Compound, Space group, Case, Method, Result, observed
tetragonal HfPt6Cu, P4/mmm, "neutral Cu-on-Pt antisite defect (next to 4 Hf and 8 Pt), 32-atom supercell", BEEF-vdW, DOS within ~0.4 eV of EF 0.756 states/eV per atom, -
Au6Ag, P4/mmm, "Pt substituting for Au (12-fold site), 1 in 24", optB86b-vdW, DOS within ~0.4 eV of EF 0.287 states/eV per atom, -
tetragonal TiRuIrSn, I-4m2, "Bi-on-Sn substitution, 1 out of 8", vdW-DF2, DOS within ~0.4 eV of EF 0.389 states/eV per atom, -
rhombohedral ordered HfGa0.5Al1.5, R-3m, "neutral Hf-on-Ga antisite defect, 24-atom supercell", HSE06 hybrid DFT, DOS within ~0.4 eV of EF 0.337 states/eV per atom, -
rhombohedral Zr3NbTe8, R-3m, "Ta-on-Nb substitution, 1 out of 4", r2SCAN+D3(BJ), DOS within ~0.4 eV of EF 0.411 states/eV per atom, -
monoclinic La2Cr2C3, C2/m, -, DFT-LDA, DOS within ~0.4 eV of EF 0.669 states/eV per atom, -
cubic MnAl, Pm-3m, -, HISS, DOS within ~0.4 eV of EF 0.291 states/eV per atom; spin polarization around the Fermi energy -52.07 %; largest on-site spin moment 4.056 μB, "MnAl (τ, P4/mmm): ordered moment 1.94 μB (for Mn)"
tetragonal NbMnPt14, P4/mmm, "neutral Pt vacancy (site 2 of 5), 32-atom supercell", HISS, DOS within ~0.4 eV of EF 0.489 states/eV per atom; spin polarization around the Fermi energy -22.86 %; largest on-site spin moment 4.436 μB, -
La4GaSb, C2/c, -, r2SCAN+SOC, DOS within ~0.4 eV of EF 1.001 states/eV per atom, -
tetragonal La2RhAu3Zn4, P-4m2, "neutral La-on-Au antisite defect (4-fold site), 30-atom supercell", r2SCAN+SOC, DOS within ~0.4 eV of EF 0.577 states/eV per atom, -
cubic Mo3Ir, Pm-3n, "Ga-on-Ir substitution, 1 out of 8", HISS, DOS within ~0.4 eV of EF 0.759 states/eV per atom, -
TiNbSi2As2, P4mm, "neutral Nb-on-Ti antisite, 24-atom cell", DFT (PBEsol), DOS within ~0.4 eV of EF 0.280 states/eV per atom, -